DFT results

| Crystal | Space group | Method | Result |
|---|---|---|---|
| Ca2Au3Al2 | Cmcm | DFT (r2SCAN) | mean Bader effective charge QB of Ca 1.43 e; mean Bader effective charge QB of Au -2.00 e; mean Bader effective charge QB of Al 1.58 e |
| Rb2Ag2MgBr6 | No. 12 | r2SCAN+rVV10 | mean Bader effective charge QB of Rb 0.86 e; mean Bader effective charge QB of Ag 0.46 e; mean Bader effective charge QB of Mg 1.71 e; mean Bader effective charge QB of Br -0.73 e |
| TaNbRh2Sn2 | No. 6 | DFT (r2SCAN) | mean Bader effective charge QB of Ta 1.38 e; mean Bader effective charge QB of Nb 1.30 e; mean Bader effective charge QB of Rh -1.46 e; mean Bader effective charge QB of Sn 0.12 e |
| Tl5CeSe4 | C2/m | r2SCAN+rVV10 | mean Bader effective charge QB of Tl 0.46 e; mean Bader effective charge QB of Ce 1.80 e; mean Bader effective charge QB of Se -1.02 e |
| TiH2I3 | No. 194 | r2SCAN+U+rVV10 | mean Bader effective charge QB of Ti 1.63 e; mean Bader effective charge QB of H -0.01 e; mean Bader effective charge QB of I -0.54 e |
| SrAg2SnGe | No. 107 | DFT (r2SCAN) | mean Bader effective charge QB of Sr 1.41 e; mean Bader effective charge QB of Ag -0.32 e; mean Bader effective charge QB of Sn -0.27 e; mean Bader effective charge QB of Ge -0.51 e |
| La2MnPt3Ga4 | P-4m2 | DFT (r2SCAN) | mean Bader effective charge QB of La 1.63 e; mean Bader effective charge QB of Mn 0.48 e; mean Bader effective charge QB of Pt -1.48 e; mean Bader effective charge QB of Ga 0.18 e |
| CoFe2PaO6 | No. 7 | r2SCAN+U | mean Bader effective charge QB of Co 1.42 e; mean Bader effective charge QB of Fe 1.68 e; mean Bader effective charge QB of Pa 2.92 e; mean Bader effective charge QB of O -1.28 e |
| Cu3In | I4/mmm | DFT (r2SCAN) | mean Bader effective charge QB of Cu -0.12 e; mean Bader effective charge QB of In 0.35 e |
| La5Au2C2 | No. 55 | DFT (r2SCAN) | mean Bader effective charge QB of La 1.28 e; mean Bader effective charge QB of Au -1.85 e; mean Bader effective charge QB of C -1.36 e |
| Na2(NH3)8P3H3 | No. 11 | r2SCAN+rVV10 | mean Bader effective charge QB of Na 0.87 e; mean Bader effective charge QB of P 0.06 e; mean Bader effective charge QB of N -1.18 e; mean Bader effective charge QB of H 0.28 e |
| C5H5AgN2O4 | No. 15 | r2SCAN+rVV10 | mean Bader effective charge QB of Ag 0.71 e; mean Bader effective charge QB of C 0.34 e; mean Bader effective charge QB of O -0.73 e; mean Bader effective charge QB of N -0.24 e; mean Bader effective charge QB of H 0.20 e |
| YPt5Sb | No. 123 | DFT (r2SCAN) | mean Bader effective charge QB of Y 1.82 e; mean Bader effective charge QB of Pt -0.55 e; mean Bader effective charge QB of Sb 0.93 e |
| Fe2Ni9Al | No. 123 | DFT (r2SCAN) | mean Bader effective charge QB of Fe 0.53 e; mean Bader effective charge QB of Ni -0.34 e; mean Bader effective charge QB of Al 2.03 e |
| Mg2Ni3O8 | No. 186 | r2SCAN+U | mean Bader effective charge QB of Mg 1.76 e; mean Bader effective charge QB of Ni 1.56 e; mean Bader effective charge QB of O -1.03 e |
| K2Ce2PuS6 | C2/m | r2SCAN+rVV10 | mean Bader effective charge QB of K 0.82 e; mean Bader effective charge QB of Ce 1.94 e; mean Bader effective charge QB of Pu 1.87 e; mean Bader effective charge QB of S -1.23 e |
| LaYPt2 | No. 38 | DFT (r2SCAN) | mean Bader effective charge QB of La 1.50 e; mean Bader effective charge QB of Y 1.75 e; mean Bader effective charge QB of Pt -1.63 e |
| SrPtIn2 | No. 63 | DFT (r2SCAN) | mean Bader effective charge QB of Sr 1.37 e; mean Bader effective charge QB of Pt -1.52 e; mean Bader effective charge QB of In 0.07 e |
| Mn2Zn5 | No. 15 | DFT (r2SCAN) | mean Bader effective charge QB of Mn 0.38 e; mean Bader effective charge QB of Zn -0.15 e |
| C11H6AgNO4 | No. 2 | r2SCAN+rVV10 | mean Bader effective charge QB of Ag 0.67 e; mean Bader effective charge QB of C 0.41 e; mean Bader effective charge QB of O -1.24 e; mean Bader effective charge QB of N -1.29 e; mean Bader effective charge QB of H 0.19 e |
| Co5Sn7 | I4mm | DFT (r2SCAN) | mean Bader effective charge QB of Co -0.35 e; mean Bader effective charge QB of Sn 0.25 e |
| Zr4CoGa12 | No. 229 | DFT (r2SCAN) | mean Bader effective charge QB of Zr 1.38 e; mean Bader effective charge QB of Co -0.52 e; mean Bader effective charge QB of Ga -0.42 e |
| Ta2NbAlB8 | No. 191 | DFT (r2SCAN) | mean Bader effective charge QB of Ta 1.48 e; mean Bader effective charge QB of Nb 1.37 e; mean Bader effective charge QB of Al 2.33 e; mean Bader effective charge QB of B -0.83 e |
| YIrGe | No. 189 | DFT (r2SCAN) | mean Bader effective charge QB of Y 1.71 e; mean Bader effective charge QB of Ir -1.10 e; mean Bader effective charge QB of Ge -0.60 e |